Computed values

* cubic CoSi(100)/PbFCl-type LaSF(001) interface: r2SCAN+rVV10 with HSE06 band edges (remark: this method failed a lab check: a barrier's change between two metals on one substrate) Schottky barrier Φ_n -0.00355 eV, Schottky barrier Φ_p 2.36 eV
* Lu3Si5 on CdTe(001): r2SCAN with HSE06 band edges (remark: this method failed a lab check: a barrier's change between two contacts on one III–V crystal; this method failed a lab check: a barrier's change between two nitrides or other such compounds on Si or Ge) Schottky barrier Φ_n 0.285 eV, Schottky barrier Φ_p 0.958 eV
* SrSi on SiGe(110): r2SCAN with HSE06 band edges Schottky barrier Φ_n 0.638 eV, Schottky barrier Φ_p 0.397 eV
* ML PdS2 contacted by NbSe2: r2SCAN+rVV10 with HSE06 band edges (remark: this method failed a lab check: a barrier's change between two contacts, against spectra) Schottky barrier Φ_n 1.49 eV, Schottky barrier Φ_p 0.747 eV
* ScAs on InAlAs2(001): r2SCAN with HSE06 band edges (remark: this method failed a lab check: a barrier's change between two contacts on one III–V crystal; this method failed a lab check: a barrier's change between two nitrides or other such compounds on Si or Ge) Schottky barrier Φ_n 0.772 eV, Schottky barrier Φ_p 0.588 eV
* Gd on GaAs(001): r2SCAN with HSE06 band edges (remark: this method failed a lab check: a barrier's change between two contacts on one III–V crystal; this method failed a lab check: a barrier's change between two nitrides or other such compounds on Si or Ge; 4f levels left out) Schottky barrier Φ_n 0.183 eV, Schottky barrier Φ_p 1.04 eV; vs measured: Gd on GaAs: Schottky barrier for electrons 0.75 eV (film, 1e+16 carriers per cm³, MOCVD-grown GaAs, metal deposited in UHV, I-V)
* orthorhombic BaPd(010)/cubic CdSe(110) interface: r2SCAN+rVV10 with HSE06 band edges (remark: this method failed a lab check: a barrier's change between two metals on one substrate) Schottky barrier Φ_n -0.0318 eV, Schottky barrier Φ_p 1.42 eV
* 3C-Ag(111)/triclinic Mg2V2O7(010) interface: r2SCAN+rVV10 with HSE06 band edges (remark: this method failed a lab check: a barrier's change between two metals on one substrate) Schottky barrier Φ_n 0.512 eV, Schottky barrier Φ_p 3.71 eV
* body-centered cubic Ta(110)/cubic RuGe(110) interface: r2SCAN+rVV10 with HSE06 band edges (remark: this method failed a lab check: a barrier's change between two metals on one substrate) Schottky barrier Φ_n 0.330 eV, Schottky barrier Φ_p 0.219 eV
* monoclinic HfTe3(001)/rhombohedral Al2O3(0001) interface: r2SCAN+rVV10 with HSE06 band edges (remark: this method failed a lab check: a barrier's change between two metals on one substrate) Schottky barrier Φ_n 6.44 eV, Schottky barrier Φ_p 1.75 eV
* orthorhombic Cu2SnTe3(101)/t-HfO2(101) interface: r2SCAN+rVV10 with HSE06 band edges (remark: this method failed a lab check: a barrier's change between two metals on one substrate) Schottky barrier Φ_n 2.00 eV, Schottky barrier Φ_p 4.30 eV
* orthorhombic Nb3B4(001)/SnSe(010) (Cmcm) interface, fit 2: r2SCAN+rVV10 with HSE06 band edges (remark: this method failed a lab check: a barrier's change between two metals on one substrate) Schottky barrier Φ_n -0.0672 eV, Schottky barrier Φ_p 0.557 eV